Relaxed structures from a DFT study of these cases:
- a 2-atom Re cluster on Ta(110)
- a single Re adatom on Ta(110)
- a 3-atom Re cluster on Ta(110)
- a 4-atom Re cluster on Ta(110)
- a 5-atom Re cluster on Ta(110)
- a 6-atom Re cluster on Ta(110)

They can include metastable forms and reference structures, such as a clean host or a free molecule. Learned potentials proposed many of the starting structures, and made any amorphous part.

A slab (Re5Ta96), relaxed in r2SCAN+rVV10 with the first 48 atoms held:
101
Lattice="11.4114 -8.0691 0 7.6076 10.7588 0 0 0 25.5" pbc="T T F"
Ta 7.608 -5.379 2
Ta 10.46 -5.379 2
Ta 3.804 -2.69 2
Ta 6.657 -2.69 2
Ta 9.51 -2.69 2
Ta 12.362 -2.69 2
Ta 0 0 2
Ta 2.853 0 2
Ta 5.706 0 2
Ta 8.559 0 2
Ta 11.411 0 2
Ta 14.264 0 2
Ta 1.902 2.69 2
Ta 4.755 2.69 2
Ta 7.608 2.69 2
Ta 10.46 2.69 2
Ta 13.313 2.69 2
Ta 16.166 2.69 2
Ta 3.804 5.379 2
Ta 6.657 5.379 2
Ta 9.51 5.379 2
Ta 12.362 5.379 2
Ta 5.706 8.069 2
Ta 8.559 8.069 2
Ta 9.51 -6.724 4.329
Ta 5.706 -4.035 4.329
Ta 8.559 -4.035 4.329
Ta 11.411 -4.035 4.329
Ta 1.902 -1.345 4.329
Ta 4.755 -1.345 4.329
Ta 7.608 -1.345 4.329
Ta 10.46 -1.345 4.329
Ta 13.313 -1.345 4.329
Ta 0.951 1.345 4.329
Ta 3.804 1.345 4.329
Ta 6.657 1.345 4.329
Ta 9.51 1.345 4.329
Ta 12.362 1.345 4.329
Ta 15.215 1.345 4.329
Ta 2.853 4.035 4.329
Ta 5.706 4.035 4.329
Ta 8.559 4.035 4.329
Ta 11.411 4.035 4.329
Ta 14.264 4.035 4.329
Ta 4.755 6.724 4.329
Ta 7.608 6.724 4.329
Ta 10.46 6.724 4.329
Ta 6.657 9.414 4.329
Ta 6.638 -2.711 6.56
Ta 9.528 -2.698 6.611
Ta 2.814 -0.02 6.63
Ta 5.687 0.018 6.581
Ta 8.584 0.028 6.561
Ta 4.747 2.696 6.587
Ta 7.623 2.719 6.639
Ta 10.484 2.703 6.637
Ta 13.312 2.692 6.64
Ta 16.167 2.693 6.634
Ta 6.676 5.393 6.626
Ta 9.519 5.38 6.639
Ta 12.354 5.37 6.634
Ta 5.698 8.061 6.63
Ta 8.562 8.076 6.638
Ta 11.389 8.063 6.645
Ta 11.408 -8.058 6.654
Ta 10.463 -5.383 6.682
Ta 13.299 -5.377 6.7
Ta 12.378 -2.703 6.708
Ta 15.202 -2.699 6.669
Ta 11.431 -0.012 6.658
Ta 14.256 -0.009 6.65
Ta 15.218 5.37 6.652
Ta 7.588 -1.326 8.73
Ta 16.134 -1.315 8.893
Ta 3.746 1.315 8.909
Ta 12.414 1.332 8.914
Ta 6.692 1.392 8.949
Ta 9.579 1.371 8.932
Ta 15.208 1.356 8.882
Ta 5.723 4.049 8.876
Ta 11.432 4.032 8.911
Ta 14.284 4.018 8.925
Ta 17.137 3.993 8.907
Ta 8.597 4.061 8.929
Ta 7.623 6.732 8.889
Ta 10.424 6.737 8.919
Ta 13.277 6.694 8.93
Ta 6.64 9.38 8.871
Ta 9.441 9.429 8.924
Ta 12.299 -6.718 8.961
Ta 8.535 -4.013 8.977
Ta 11.417 -4.046 8.993
Ta 10.441 -1.361 8.989
Ta 13.341 -1.353 8.952
Ta 4.739 -1.33 8.961
Ta 2.885 4.015 9.052
Re 6.73 -2.461 10.743
Re 4.829 2.554 10.709
Re 8.369 -0.151 10.758
Re 9.255 -2.529 10.921
Re 5.8 0.093 10.868

A slab (Re5Ta96), relaxed in r2SCAN+rVV10 with the first 48 atoms held:
101
Lattice="11.4114 -8.0691 0 7.6076 10.7588 0 0 0 25.5" pbc="T T F"
Ta 7.608 -5.379 2
Ta 10.46 -5.379 2
Ta 3.804 -2.69 2
Ta 6.657 -2.69 2
Ta 9.51 -2.69 2
Ta 12.362 -2.69 2
Ta 0 0 2
Ta 2.853 0 2
Ta 5.706 0 2
Ta 8.559 0 2
Ta 11.411 0 2
Ta 14.264 0 2
Ta 1.902 2.69 2
Ta 4.755 2.69 2
Ta 7.608 2.69 2
Ta 10.46 2.69 2
Ta 13.313 2.69 2
Ta 16.166 2.69 2
Ta 3.804 5.379 2
Ta 6.657 5.379 2
Ta 9.51 5.379 2
Ta 12.362 5.379 2
Ta 5.706 8.069 2
Ta 8.559 8.069 2
Ta 9.51 -6.724 4.329
Ta 5.706 -4.035 4.329
Ta 8.559 -4.035 4.329
Ta 11.411 -4.035 4.329
Ta 1.902 -1.345 4.329
Ta 4.755 -1.345 4.329
Ta 7.608 -1.345 4.329
Ta 10.46 -1.345 4.329
Ta 13.313 -1.345 4.329
Ta 0.951 1.345 4.329
Ta 3.804 1.345 4.329
Ta 6.657 1.345 4.329
Ta 9.51 1.345 4.329
Ta 12.362 1.345 4.329
Ta 15.215 1.345 4.329
Ta 2.853 4.035 4.329
Ta 5.706 4.035 4.329
Ta 8.559 4.035 4.329
Ta 11.411 4.035 4.329
Ta 14.264 4.035 4.329
Ta 4.755 6.724 4.329
Ta 7.608 6.724 4.329
Ta 10.46 6.724 4.329
Ta 6.657 9.414 4.329
Ta 10.475 -5.389 6.639
Ta 6.643 -2.68 6.639
Ta 9.511 -2.688 6.574
Ta 11.432 0.029 6.62
Ta 14.281 -0.011 6.635
Ta 7.596 2.692 6.637
Ta 10.444 2.702 6.636
Ta 13.293 2.662 6.622
Ta 3.81 5.369 6.637
Ta 6.657 5.379 6.618
Ta 9.503 5.39 6.637
Ta 15.214 5.377 6.574
Ta 5.718 8.066 6.637
Ta 3.799 -2.68 6.674
Ta 12.388 -2.697 6.656
Ta 0.011 -0.001 6.674
Ta 2.853 0 6.676
Ta 5.695 0.001 6.674
Ta 8.543 0.021 6.656
Ta 1.906 2.68 6.674
Ta 4.748 2.68 6.657
Ta 16.182 2.667 6.655
Ta 12.336 5.387 6.655
Ta 8.566 8.079 6.657
Ta 8.557 -4.038 8.832
Ta 10.524 -1.255 8.794
Ta 14.205 3.95 8.799
Ta 11.496 -4.012 8.937
Ta 13.382 -1.351 8.916
Ta 1.91 -1.333 8.938
Ta 7.6 -1.259 8.938
Ta 3.796 1.333 8.938
Ta 12.362 1.345 8.902
Ta 15.244 1.284 8.916
Ta 6.606 1.409 8.911
Ta 9.481 1.407 8.917
Ta 17.124 3.943 8.934
Ta 2.93 4.008 8.911
Ta 8.559 4.034 8.884
Ta 11.345 4.041 8.916
Ta 5.724 4.061 8.876
Ta 4.755 6.724 8.884
Ta 7.588 6.697 8.876
Ta 10.382 6.75 8.913
Ta 13.226 6.701 8.935
Ta 6.707 9.348 8.913
Ta 12.359 -6.722 8.979
Ta 4.758 -1.347 8.978
Re 9.58 -2.59 10.75
Re 15.146 5.281 10.758
Re 10.085 -5.126 10.869
Re 7.023 -2.96 10.871
Re 8.569 -4.025 12.484

A slab (Re5Ta96, net moment 0.6 μB), relaxed in r2SCAN+rVV10 with the first 48 atoms held:
101
Lattice="11.4114 -8.0691 0 7.6076 10.7588 0 0 0 25.5" pbc="T T F"
Ta 7.608 -5.379 2
Ta 10.46 -5.379 2
Ta 3.804 -2.69 2
Ta 6.657 -2.69 2
Ta 9.51 -2.69 2
Ta 12.362 -2.69 2
Ta 0 0 2
Ta 2.853 0 2
Ta 5.706 0 2
Ta 8.559 0 2
Ta 11.411 0 2
Ta 14.264 0 2
Ta 1.902 2.69 2
Ta 4.755 2.69 2
Ta 7.608 2.69 2
Ta 10.46 2.69 2
Ta 13.313 2.69 2
Ta 16.166 2.69 2
Ta 3.804 5.379 2
Ta 6.657 5.379 2
Ta 9.51 5.379 2
Ta 12.362 5.379 2
Ta 5.706 8.069 2
Ta 8.559 8.069 2
Ta 9.51 -6.724 4.329
Ta 5.706 -4.035 4.329
Ta 8.559 -4.035 4.329
Ta 11.411 -4.035 4.329
Ta 1.902 -1.345 4.329
Ta 4.755 -1.345 4.329
Ta 7.608 -1.345 4.329
Ta 10.46 -1.345 4.329
Ta 13.313 -1.345 4.329
Ta 0.951 1.345 4.329
Ta 3.804 1.345 4.329
Ta 6.657 1.345 4.329
Ta 9.51 1.345 4.329
Ta 12.362 1.345 4.329
Ta 15.215 1.345 4.329
Ta 2.853 4.035 4.329
Ta 5.706 4.035 4.329
Ta 8.559 4.035 4.329
Ta 11.411 4.035 4.329
Ta 14.264 4.035 4.329
Ta 4.755 6.724 4.329
Ta 7.608 6.724 4.329
Ta 10.46 6.724 4.329
Ta 6.657 9.414 4.329
Ta 10.465 -5.417 6.631
Ta 3.805 -2.678 6.639
Ta 9.47 -2.743 6.561
Ta 12.376 -2.699 6.617
Ta 0.005 0.002 6.638
Ta 8.553 0.004 6.595
Ta 14.301 0.009 6.631
Ta 11.449 0.055 6.561
Ta 13.323 2.71 6.636
Ta 16.171 2.686 6.641
Ta 9.499 5.375 6.639
Ta 12.35 5.388 6.632
Ta 15.199 5.363 6.636
Ta 5.706 8.064 6.638
Ta 8.558 8.069 6.622
Ta 6.627 -2.691 6.651
Ta 2.858 0.008 6.658
Ta 5.704 0.006 6.675
Ta 1.903 2.682 6.679
Ta 4.756 2.689 6.704
Ta 7.601 2.689 6.675
Ta 10.451 2.718 6.651
Ta 3.811 5.381 6.679
Ta 6.651 5.372 6.658
Ta 10.495 -1.369 8.667
Ta 8.459 -4.155 8.937
Ta 4.713 -1.314 8.91
Ta 0.998 1.291 8.932
Ta 15.28 1.316 8.91
Ta 12.443 1.479 8.936
Ta 14.257 4.04 8.917
Ta 17.166 3.983 8.91
Ta 8.516 4.064 8.91
Ta 11.371 4.109 8.915
Ta 4.822 6.698 8.932
Ta 7.619 6.749 8.88
Ta 10.453 6.73 8.88
Ta 13.23 6.737 8.915
Ta 6.657 9.414 8.886
Ta 9.49 9.395 8.88
Ta 11.39 -4.098 8.992
Ta 7.635 -1.369 8.969
Ta 13.367 -1.303 8.992
Ta 3.819 1.314 8.952
Ta 6.687 1.323 8.993
Ta 9.541 1.327 8.969
Ta 2.895 4.005 9.014
Ta 5.74 4.031 8.952
Re 9.717 -2.576 10.7
Re 11.374 -0.233 10.7
Re 12.588 -2.849 10.883
Re 8.765 -0.146 10.861
Re 11.101 -1.798 12.474

A slab (Re5Ta96), relaxed in RPBE with the first 48 atoms held:
101
Lattice="11.5673 -8.1793 0 7.7115 10.9058 0 0 0 25.8483" pbc="T T F"
Ta 7.712 -5.453 2.027
Ta 10.603 -5.452 2.027
Ta 3.856 -2.727 2.027
Ta 6.748 -2.727 2.027
Ta 9.64 -2.727 2.027
Ta 12.531 -2.727 2.027
Ta 0 0 2.027
Ta 2.892 0 2.027
Ta 5.784 0 2.027
Ta 8.676 0 2.027
Ta 11.567 0 2.027
Ta 14.459 0 2.027
Ta 1.928 2.727 2.027
Ta 4.82 2.727 2.027
Ta 7.712 2.727 2.027
Ta 10.603 2.727 2.027
Ta 13.495 2.727 2.027
Ta 16.387 2.727 2.027
Ta 3.856 5.452 2.027
Ta 6.748 5.452 2.027
Ta 9.64 5.452 2.027
Ta 12.531 5.452 2.027
Ta 5.784 8.179 2.027
Ta 8.676 8.179 2.027
Ta 9.64 -6.816 4.388
Ta 5.784 -4.09 4.388
Ta 8.676 -4.09 4.388
Ta 11.567 -4.09 4.388
Ta 1.928 -1.363 4.388
Ta 4.82 -1.363 4.388
Ta 7.712 -1.363 4.388
Ta 10.603 -1.363 4.388
Ta 13.495 -1.363 4.388
Ta 0.964 1.363 4.388
Ta 3.856 1.363 4.388
Ta 6.748 1.363 4.388
Ta 9.64 1.363 4.388
Ta 12.531 1.363 4.388
Ta 15.423 1.363 4.388
Ta 2.892 4.09 4.388
Ta 5.784 4.09 4.388
Ta 8.676 4.09 4.388
Ta 11.567 4.09 4.388
Ta 14.459 4.09 4.388
Ta 4.82 6.816 4.388
Ta 7.712 6.816 4.388
Ta 10.603 6.816 4.388
Ta 6.748 9.542 4.388
Ta 11.564 -8.169 6.747
Ta 6.728 -2.749 6.65
Ta 9.653 -2.732 6.709
Ta 2.858 -0.021 6.722
Ta 5.768 0.015 6.677
Ta 8.7 0.03 6.653
Ta 11.586 -0.01 6.75
Ta 14.451 -0.01 6.743
Ta 17.344 -0.007 6.722
Ta 4.814 2.731 6.683
Ta 10.626 2.739 6.731
Ta 13.495 2.728 6.733
Ta 16.388 2.729 6.727
Ta 7.727 2.757 6.727
Ta 12.524 5.443 6.728
Ta 15.426 5.443 6.743
Ta 6.764 5.465 6.719
Ta 9.648 5.454 6.731
Ta 8.678 8.185 6.731
Ta 11.546 8.173 6.737
Ta 10.606 -5.453 6.776
Ta 13.484 -5.451 6.794
Ta 12.543 -2.74 6.8
Ta 15.41 -2.737 6.763
Ta 7.69 -1.343 8.854
Ta 16.357 -1.338 9.003
Ta 3.804 1.331 9.037
Ta 12.577 1.35 9.018
Ta 15.418 1.372 8.991
Ta 5.798 4.096 9.006
Ta 8.713 4.114 9.027
Ta 11.589 4.086 9.017
Ta 14.479 4.075 9.028
Ta 17.369 4.053 9.014
Ta 7.723 6.825 8.997
Ta 10.569 6.828 9.021
Ta 13.466 6.791 9.049
Ta 6.732 9.512 8.982
Ta 9.579 9.559 9.027
Ta 12.473 -6.804 9.064
Ta 8.653 -4.064 9.102
Ta 11.575 -4.097 9.102
Ta 10.576 -1.379 9.114
Ta 13.519 -1.379 9.055
Ta 4.809 -1.348 9.086
Ta 6.786 1.414 9.073
Ta 9.703 1.386 9.052
Ta 2.923 4.064 9.162
Re 6.82 -2.498 10.889
Re 8.48 -0.149 10.906
Re 4.904 2.573 10.865
Re 5.889 0.101 11.018
Re 9.366 -2.548 11.077

A slab (Re5Ta96), relaxed in PBEsol with the first 48 atoms held:
101
Lattice="11.3674 -8.038 0 7.5783 10.7173 0 0 0 25.4016" pbc="T T F"
Ta 7.579 -5.358 1.992
Ta 10.42 -5.358 1.992
Ta 3.789 -2.68 1.992
Ta 6.631 -2.68 1.992
Ta 9.473 -2.68 1.992
Ta 12.314 -2.68 1.992
Ta 0 0 1.992
Ta 2.842 0 1.992
Ta 5.684 0 1.992
Ta 8.526 0 1.992
Ta 11.367 0 1.992
Ta 14.209 0 1.992
Ta 1.895 2.68 1.992
Ta 4.737 2.68 1.992
Ta 7.579 2.68 1.992
Ta 10.42 2.68 1.992
Ta 13.262 2.68 1.992
Ta 16.104 2.68 1.992
Ta 3.789 5.358 1.992
Ta 6.631 5.358 1.992
Ta 9.473 5.358 1.992
Ta 12.314 5.358 1.992
Ta 5.684 8.038 1.992
Ta 8.526 8.038 1.992
Ta 9.473 -6.698 4.312
Ta 5.684 -4.019 4.312
Ta 8.526 -4.019 4.312
Ta 11.367 -4.019 4.312
Ta 1.895 -1.34 4.312
Ta 4.737 -1.34 4.312
Ta 7.579 -1.34 4.312
Ta 10.42 -1.34 4.312
Ta 13.262 -1.34 4.312
Ta 0.947 1.34 4.312
Ta 3.789 1.34 4.312
Ta 6.631 1.34 4.312
Ta 9.473 1.34 4.312
Ta 12.314 1.34 4.312
Ta 15.156 1.34 4.312
Ta 2.842 4.019 4.312
Ta 5.684 4.019 4.312
Ta 8.526 4.019 4.312
Ta 11.367 4.019 4.312
Ta 14.209 4.019 4.312
Ta 4.737 6.698 4.312
Ta 7.579 6.698 4.312
Ta 10.42 6.698 4.312
Ta 6.631 9.378 4.312
Ta 6.613 -2.7 6.538
Ta 8.55 0.028 6.539
Ta 11.364 -8.027 6.627
Ta 9.495 -2.69 6.591
Ta 15.14 -2.69 6.645
Ta 2.805 -0.018 6.608
Ta 5.664 0.019 6.559
Ta 11.388 -0.013 6.631
Ta 14.201 -0.009 6.622
Ta 4.727 2.687 6.57
Ta 7.594 2.709 6.609
Ta 10.443 2.692 6.613
Ta 13.261 2.682 6.612
Ta 16.105 2.682 6.607
Ta 15.162 5.348 6.625
Ta 6.647 5.37 6.603
Ta 9.481 5.359 6.611
Ta 12.308 5.352 6.611
Ta 5.676 8.029 6.603
Ta 8.528 8.042 6.61
Ta 11.345 8.035 6.62
Ta 10.423 -5.36 6.659
Ta 13.248 -5.353 6.678
Ta 12.33 -2.694 6.686
Ta 7.559 -1.318 8.694
Ta 15.151 1.347 8.839
Ta 7.589 6.706 8.848
Ta 6.617 9.348 8.831
Ta 12.255 -6.688 8.916
Ta 8.502 -3.998 8.941
Ta 13.288 -1.351 8.907
Ta 4.721 -1.325 8.929
Ta 16.071 -1.317 8.853
Ta 3.734 1.305 8.878
Ta 12.36 1.326 8.869
Ta 6.673 1.393 8.91
Ta 9.541 1.366 8.898
Ta 5.697 4.032 8.854
Ta 8.56 4.04 8.88
Ta 11.388 4.017 8.87
Ta 14.229 4.005 8.879
Ta 17.068 3.981 8.864
Ta 10.389 6.712 8.871
Ta 13.232 6.672 8.897
Ta 9.411 9.391 8.88
Ta 11.372 -4.028 8.957
Ta 10.401 -1.351 8.952
Ta 2.87 3.996 9.015
Re 6.703 -2.446 10.714
Re 8.337 -0.143 10.727
Re 4.826 2.521 10.687
Re 5.783 0.101 10.838
Re 9.211 -2.509 10.888

A slab (Re5Ta96), relaxed in RPBE with the first 48 atoms held:
101
Lattice="11.5673 -8.1793 0 7.7115 10.9058 0 0 0 25.8483" pbc="T T F"
Ta 7.712 -5.453 2.027
Ta 10.603 -5.452 2.027
Ta 3.856 -2.727 2.027
Ta 6.748 -2.727 2.027
Ta 9.64 -2.727 2.027
Ta 12.531 -2.727 2.027
Ta 0 0 2.027
Ta 2.892 0 2.027
Ta 5.784 0 2.027
Ta 8.676 0 2.027
Ta 11.567 0 2.027
Ta 14.459 0 2.027
Ta 1.928 2.727 2.027
Ta 4.82 2.727 2.027
Ta 7.712 2.727 2.027
Ta 10.603 2.727 2.027
Ta 13.495 2.727 2.027
Ta 16.387 2.727 2.027
Ta 3.856 5.452 2.027
Ta 6.748 5.452 2.027
Ta 9.64 5.452 2.027
Ta 12.531 5.452 2.027
Ta 5.784 8.179 2.027
Ta 8.676 8.179 2.027
Ta 9.64 -6.816 4.388
Ta 5.784 -4.09 4.388
Ta 8.676 -4.09 4.388
Ta 11.567 -4.09 4.388
Ta 1.928 -1.363 4.388
Ta 4.82 -1.363 4.388
Ta 7.712 -1.363 4.388
Ta 10.603 -1.363 4.388
Ta 13.495 -1.363 4.388
Ta 0.964 1.363 4.388
Ta 3.856 1.363 4.388
Ta 6.748 1.363 4.388
Ta 9.64 1.363 4.388
Ta 12.531 1.363 4.388
Ta 15.423 1.363 4.388
Ta 2.892 4.09 4.388
Ta 5.784 4.09 4.388
Ta 8.676 4.09 4.388
Ta 11.567 4.09 4.388
Ta 14.459 4.09 4.388
Ta 4.82 6.816 4.388
Ta 7.712 6.816 4.388
Ta 10.603 6.816 4.388
Ta 6.748 9.542 4.388
Ta 10.605 -5.49 6.72
Ta 9.599 -2.781 6.651
Ta 3.857 -2.716 6.73
Ta 6.72 -2.729 6.741
Ta 12.539 -2.732 6.709
Ta 0.005 0.001 6.729
Ta 8.673 0.002 6.69
Ta 14.494 0.011 6.72
Ta 11.605 0.056 6.651
Ta 13.505 2.746 6.727
Ta 16.392 2.723 6.731
Ta 10.597 2.753 6.741
Ta 9.63 5.448 6.73
Ta 15.408 5.437 6.727
Ta 12.52 5.461 6.722
Ta 5.784 8.174 6.729
Ta 8.676 8.179 6.714
Ta 2.898 0.009 6.751
Ta 5.784 0.006 6.767
Ta 1.925 2.721 6.771
Ta 4.819 2.727 6.791
Ta 7.706 2.725 6.767
Ta 6.741 5.444 6.751
Ta 3.86 5.458 6.771
Ta 10.636 -1.386 8.796
Ta 4.782 -1.332 9.014
Ta 1.009 1.31 9.035
Ta 15.483 1.336 9.013
Ta 17.396 4.042 9.013
Ta 8.633 4.114 9.014
Ta 14.455 4.093 9.024
Ta 11.533 4.159 9.018
Ta 4.885 6.792 9.035
Ta 7.724 6.837 8.989
Ta 10.595 6.822 8.989
Ta 13.418 6.825 9.018
Ta 6.752 9.539 8.994
Ta 9.624 9.524 8.989
Ta 8.582 -4.201 9.058
Ta 11.539 -4.146 9.113
Ta 7.743 -1.387 9.093
Ta 13.539 -1.318 9.113
Ta 3.873 1.343 9.056
Ta 6.786 1.336 9.105
Ta 9.673 1.342 9.093
Ta 12.605 1.488 9.058
Ta 2.916 4.072 9.127
Ta 5.808 4.08 9.056
Re 9.849 -2.599 10.862
Re 11.517 -0.24 10.861
Re 12.753 -2.883 11.014
Re 8.884 -0.148 11.008
Re 11.262 -1.829 12.653

A slab (Re5Ta96), relaxed in PBEsol with the first 48 atoms held:
101
Lattice="11.3674 -8.038 0 7.5783 10.7173 0 0 0 25.4016" pbc="T T F"
Ta 7.579 -5.358 1.992
Ta 10.42 -5.358 1.992
Ta 3.789 -2.68 1.992
Ta 6.631 -2.68 1.992
Ta 9.473 -2.68 1.992
Ta 12.314 -2.68 1.992
Ta 0 0 1.992
Ta 2.842 0 1.992
Ta 5.684 0 1.992
Ta 8.526 0 1.992
Ta 11.367 0 1.992
Ta 14.209 0 1.992
Ta 1.895 2.68 1.992
Ta 4.737 2.68 1.992
Ta 7.579 2.68 1.992
Ta 10.42 2.68 1.992
Ta 13.262 2.68 1.992
Ta 16.104 2.68 1.992
Ta 3.789 5.358 1.992
Ta 6.631 5.358 1.992
Ta 9.473 5.358 1.992
Ta 12.314 5.358 1.992
Ta 5.684 8.038 1.992
Ta 8.526 8.038 1.992
Ta 9.473 -6.698 4.312
Ta 5.684 -4.019 4.312
Ta 8.526 -4.019 4.312
Ta 11.367 -4.019 4.312
Ta 1.895 -1.34 4.312
Ta 4.737 -1.34 4.312
Ta 7.579 -1.34 4.312
Ta 10.42 -1.34 4.312
Ta 13.262 -1.34 4.312
Ta 0.947 1.34 4.312
Ta 3.789 1.34 4.312
Ta 6.631 1.34 4.312
Ta 9.473 1.34 4.312
Ta 12.314 1.34 4.312
Ta 15.156 1.34 4.312
Ta 2.842 4.019 4.312
Ta 5.684 4.019 4.312
Ta 8.526 4.019 4.312
Ta 11.367 4.019 4.312
Ta 14.209 4.019 4.312
Ta 4.737 6.698 4.312
Ta 7.579 6.698 4.312
Ta 10.42 6.698 4.312
Ta 6.631 9.378 4.312
Ta 9.436 -2.733 6.535
Ta 11.405 0.052 6.535
Ta 10.425 -5.395 6.603
Ta 3.79 -2.668 6.61
Ta 6.604 -2.678 6.625
Ta 12.33 -2.69 6.594
Ta 0.005 0.001 6.608
Ta 2.847 0.01 6.63
Ta 5.681 0.009 6.649
Ta 8.515 0.008 6.575
Ta 14.245 0.008 6.603
Ta 7.569 2.68 6.649
Ta 10.41 2.705 6.625
Ta 13.271 2.7 6.61
Ta 16.109 2.676 6.611
Ta 15.14 5.343 6.61
Ta 6.624 5.351 6.63
Ta 9.462 5.354 6.61
Ta 12.303 5.367 6.602
Ta 5.685 8.033 6.608
Ta 8.525 8.038 6.596
Ta 1.895 2.672 6.653
Ta 4.736 2.68 6.677
Ta 3.796 5.361 6.653
Ta 10.451 -1.362 8.63
Ta 7.587 6.716 8.84
Ta 10.41 6.706 8.837
Ta 6.636 9.374 8.84
Ta 9.459 9.363 8.84
Ta 8.433 -4.129 8.898
Ta 7.601 -1.364 8.934
Ta 4.697 -1.307 8.868
Ta 0.992 1.288 8.887
Ta 3.804 1.317 8.908
Ta 9.504 1.326 8.935
Ta 15.216 1.314 8.863
Ta 12.388 1.464 8.899
Ta 5.711 4.013 8.908
Ta 8.482 4.045 8.868
Ta 14.204 4.023 8.876
Ta 17.095 3.971 8.864
Ta 11.33 4.088 8.867
Ta 4.8 6.673 8.887
Ta 13.185 6.711 8.867
Ta 11.346 -4.079 8.954
Ta 13.312 -1.299 8.954
Ta 6.668 1.314 8.955
Ta 2.874 3.997 8.976
Re 9.681 -2.567 10.671
Re 11.331 -0.234 10.671
Re 12.551 -2.847 10.836
Re 8.738 -0.15 10.829
Re 11.071 -1.8 12.439

A slab (Re6Ta96), relaxed in r2SCAN+rVV10 with the first 48 atoms held:
102
Lattice="11.4114 -8.0691 0 7.6076 10.7588 0 0 0 25.5" pbc="T T F"
Ta 7.608 -5.379 2
Ta 10.46 -5.379 2
Ta 3.804 -2.69 2
Ta 6.657 -2.69 2
Ta 9.51 -2.69 2
Ta 12.362 -2.69 2
Ta 0 0 2
Ta 2.853 0 2
Ta 5.706 0 2
Ta 8.559 0 2
Ta 11.411 0 2
Ta 14.264 0 2
Ta 1.902 2.69 2
Ta 4.755 2.69 2
Ta 7.608 2.69 2
Ta 10.46 2.69 2
Ta 13.313 2.69 2
Ta 16.166 2.69 2
Ta 3.804 5.379 2
Ta 6.657 5.379 2
Ta 9.51 5.379 2
Ta 12.362 5.379 2
Ta 5.706 8.069 2
Ta 8.559 8.069 2
Ta 9.51 -6.724 4.329
Ta 5.706 -4.035 4.329
Ta 8.559 -4.035 4.329
Ta 11.411 -4.035 4.329
Ta 1.902 -1.345 4.329
Ta 4.755 -1.345 4.329
Ta 7.608 -1.345 4.329
Ta 10.46 -1.345 4.329
Ta 13.313 -1.345 4.329
Ta 0.951 1.345 4.329
Ta 3.804 1.345 4.329
Ta 6.657 1.345 4.329
Ta 9.51 1.345 4.329
Ta 12.362 1.345 4.329
Ta 15.215 1.345 4.329
Ta 2.853 4.035 4.329
Ta 5.706 4.035 4.329
Ta 8.559 4.035 4.329
Ta 11.411 4.035 4.329
Ta 14.264 4.035 4.329
Ta 4.755 6.724 4.329
Ta 7.608 6.724 4.329
Ta 10.46 6.724 4.329
Ta 6.657 9.414 4.329
Ta 10.46 -5.347 6.555
Ta 15.223 -2.673 6.649
Ta 2.877 -0.014 6.613
Ta 11.412 0 6.644
Ta 14.257 -0.016 6.649
Ta 1.922 2.714 6.566
Ta 4.768 2.695 6.65
Ta 7.606 2.683 6.636
Ta 10.462 2.697 6.636
Ta 13.3 2.684 6.65
Ta 16.146 2.665 6.566
Ta 6.657 5.38 6.644
Ta 15.192 5.393 6.613
Ta 7.609 10.727 6.555
Ta 6.644 -2.676 6.696
Ta 9.498 -2.668 6.672
Ta 12.36 -2.659 6.651
Ta 5.714 -0.007 6.682
Ta 8.558 -0.01 6.655
Ta 9.511 5.39 6.656
Ta 12.354 5.386 6.681
Ta 5.708 8.039 6.65
Ta 8.57 8.048 6.672
Ta 11.424 8.055 6.696
Ta 9.513 -6.726 8.752
Ta 12.359 -6.723 8.753
Ta 10.42 -1.291 8.928
Ta 13.278 -1.321 8.941
Ta 6.714 1.328 8.91
Ta 15.183 1.315 8.936
Ta 9.535 1.358 8.879
Ta 12.337 1.357 8.93
Ta 5.731 4.023 8.93
Ta 8.533 4.021 8.879
Ta 2.885 4.063 8.934
Ta 11.355 4.051 8.91
Ta 4.79 6.701 8.94
Ta 7.649 6.67 8.929
Ta 8.533 -4.052 9.007
Ta 11.411 -3.99 8.955
Ta 1.929 -1.328 9.008
Ta 4.77 -1.347 8.99
Ta 7.592 -1.328 8.957
Ta 3.794 1.353 8.971
Ta 14.275 4.027 8.972
Ta 10.477 6.708 8.957
Ta 13.298 6.726 8.99
Ta 6.658 9.369 8.954
Re 11.446 -7.88 10.803
Re 10.426 -5.572 10.803
Re 13.147 -5.533 10.765
Re 16.333 2.847 10.764
Re 2.629 0.19 10.934
Re 15.439 5.193 10.934
